Formula, Case, Functional, Remark, Result
α-cristobalite SiO2(101) with 4.9 single silanols per nm², "O atom (in C7H9O2Si; bonded to H and Si; accepting an H bond from O, donating an H bond to O) of the adsorbed product of the step O-SiPh(OMe)2* + H2O → O-SiPh(OH)(OMe)* + MeOH (earlier: SiPh(OMe)3 binds at O-H and loses OMe as MeOH), coverage 0.61 per nm²", HSE06 ΔSCF on r²SCAN+rVV10 geometries, "its lab check passed, but had no case like this; the product may have lower forms", O 1s XPS peak position on a binding-energy scale zeroed at the adsorbate-free surface's vacuum level and calibrated with one measured line 538.36 eV; O 1s relative binding energy (substrate line set to zero) 0.41 eV
bare Mo(110), "O atom (in C10H14CuO4; bonded to C, and to 2 Mo of the surface; O-C 1.32 Å, O-surface Mo 2.17 to 2.22 Å) of the adsorbed product of the step Cu(acac)2 → Cu(acac)* + acac*, coverage 0.89 per nm²", r²SCAN ΔSCF on r²SCAN+rVV10 geometries, "its lab check passed, but had no case like this; the product may have lower forms", O 1s core-level binding energy relative to EF (calibrated against one experimental peak) 532.19 eV
amorphous InGaZnO4 with a surface OH density of 6.9 nm⁻², "surface O atom (bonded to 3 Ga; 2.6 Å below the adsorbate-free surface's top heavy atom) beside intact adsorbed AlMe2Cl, adsorbed at a surface density of 0.86 × 10¹⁴ per cm²", HSE06 ΔSCF on r²SCAN+rVV10 geometries, "its lab check passed, but had no case like this; one small patch, and a learned potential made the glass; the surface is metastable, as it has a lower form; a bond of the surface opens", O 1s XPS peak position on a binding-energy scale zeroed at the adsorbate-free surface's vacuum level and calibrated with one measured line 535.02 eV; O 1s relative binding energy (substrate line set to zero) 0.48 eV
bare (-111) surface of monoclinic HfO2, surface O atom (bonded to 3 Hf; 1.0 Å below the surface's top heavy atom; one of 6 alike), PBEsol ΔSCF on r²SCAN+rVV10 geometries, "its lab check passed, but had no case like this", "O 1s CEBE (vs. vacuum, calibrated to one measured line) 535.23 eV; O 1s relative binding energy (substrate line set to zero) -0.42 eV"
Ir(111) slab with a p(2×2) array of O adatoms in threefold fcc positions (¼ monolayer), "O atom (bonded to C; O-C 1.17 Å) of intact adsorbed CoCp(CO)2, adsorbed at a surface density of 0.98 × 10¹⁴ per cm²", r²SCAN ΔSCF on r²SCAN+rVV10 geometries, "its lab check passed, but had no case like this; partly dissociated, with a bond stretched by over 18%; at best metastable, as a reacted form is lower; a bond of the surface opens", O 1s core-level binding energy relative to EF (calibrated against one experimental peak) 531.05 eV
bare α-Al2O3(0001), "O atom (in C5H7O2; bonded to C, and to Al of the surface; accepting an H bond from O; one of 2 alike) of reacted acetylacetone (enol) (split into C5H7O2 (on Al) and H (on O)), coverage 0.73 per nm²", HSE06 ΔSCF on r²SCAN+rVV10 geometries, other products may be lower, O 1s XPS peak position on a binding-energy scale zeroed at the adsorbate-free surface's vacuum level and calibrated with one measured line 537.37 eV; O 1s relative binding energy (substrate line set to zero) 2.14 eV
clean RuAl(110), "O atom (bonded to N, and to Ru of the surface) of intact adsorbed Co(CO)3(NO), adsorbed at a surface density of 1.00 × 10¹⁴ per cm²", RPBE ΔSCF on r²SCAN+rVV10 geometries, "its lab check passed, but had no case like this; at best metastable, as a reacted form is lower", O 1s core-level binding energy relative to EF (calibrated against one experimental peak) 530.90 eV
hydrogen-passivated Si(100)-2×1 surface with a single H on every dimer atom, "O atom (bonded to 2 Si of the surface) of reacted N2O (split into N2 (with no bond to the surface) and O (on Si)), adsorbed at a surface density of 0.85 × 10¹⁴ per cm²", PBEsol ΔSCF on r²SCAN+rVV10 geometries, other products may be lower, O 1s XPS peak position on a binding-energy scale zeroed at the adsorbate-free surface's vacuum level and calibrated with one measured line 536.03 eV
"chlorinated rutile TiO2(110), with 2.6 terminal Cl and 2.6 bridging Cl per nm²", surface O atom (bonded to 2 Ti; 1.2 Å below the surface's top heavy atom; one of 3 alike), PBEsol ΔSCF on r²SCAN+rVV10 geometries, "its lab check passed, but had no case like this", "O 1s CEBE (vs. vacuum, calibrated to one measured line) 536.32 eV; O 1s relative binding energy (substrate line set to zero) -0.21 eV"
clean Ru(0001), "O atom (bonded to C and Si, and to Ru of the surface; one of 3 alike) of intact adsorbed Si(OEt)4, adsorbed at a surface density of 0.99 × 10¹⁴ per cm²", r²SCAN ΔSCF on r²SCAN+rVV10 geometries, "its lab check passed, but had no case like this; the hole is probably overscreened in this small cell", O 1s core-level binding energy relative to EF (calibrated against one experimental peak) 533.19 eV
clean TiN(100), "O atom (bonded to H and C, and to Ti of the surface; donating an H bond to N) of intact adsorbed BuOH, adsorbed at a surface density of 0.86 × 10¹⁴ per cm²", RPBE ΔSCF on r²SCAN+rVV10 geometries, "its lab check passed, but had no case like this; the hole is probably overscreened in this small cell", O 1s core-level binding energy relative to EF (calibrated against one experimental peak) 534.16 eV
m-HfO2(001) between two Ti3AlC(001) contacts, "O atom (bonded to 1 Al at 1.90 Å, 2 Hf at 2.05 to 2.17 Å and 1 Ti at 2.33 Å; 1.6 Å into the monoclinic HfO2(001) from the electrode's outer plane) in a stack", r²SCAN ΔSCF, atoms' shifts narrowly missed their lab check; one small model of the interface; the stack's own moments are left out; the oxide's binding energies are probably too high, O 1s core-level binding energy referenced to EF and calibrated against one experimental peak 531.59 eV
clean MgO(100), "surface O atom (bonded to 4 Mg, and to C of the adsorbate; 0.3 Å above the adsorbate-free surface's top heavy atom) beside intact adsorbed W(CO)6, adsorbed at a surface density of 0.71 × 10¹⁴ per cm²", HSE06 ΔSCF on r²SCAN+rVV10 geometries, "its lab check passed, but had no case like this", O 1s XPS peak position on a binding-energy scale zeroed at the adsorbate-free surface's vacuum level and calibrated with one measured line 535.99 eV; O 1s relative binding energy (substrate line set to zero) 2.29 eV
"Si3N4(0001) (β phase, NH2: 6.0 nm⁻², NH: 6.0 nm⁻²)", "O atom (in C9H21O3Ti; bonded to C and Ti; one of 3 alike) of the adsorbed product of the step N-H* + Ti(OiPr)4 → N-Ti(OiPr)3* + iPrOH, adsorbed at a surface density of 0.67 × 10¹⁴ per cm²", r²SCAN ΔSCF on r²SCAN+rVV10 geometries, "its lab check passed, but had no case like this; the product may have lower forms", O 1s XPS peak position on a binding-energy scale zeroed at the adsorbate-free surface's vacuum level and calibrated with one measured line 535.42 eV
orthorhombic-phase (100) Hf0.5Zr0.5O2 on top of a-Al2O3, mean line of the regular O atoms inside the amorphous Al2O3 in a stack, r²SCAN ΔSCF on HSE06 geometries, one small model of the interface; the alloy is an ordered stand-in; includes this model's interface dipole, "core-level O 1s binding energy (from the valence band maximum of orthorhombic Hf0.5Zr0.5O2, calibrated to one measured line) 528.93 eV"